Computed values

| formula | space group | case | theory | work function [eV] |
|---|---|---|---|---|
| η-AuSn4 | No. 68 | (010) slab, 17.6-Å-thick slab | HSEsol | 4.18 |
| Ta3WMo | C2/m | (010) surface, 6.8 Å film | PBEsol | 4.81 |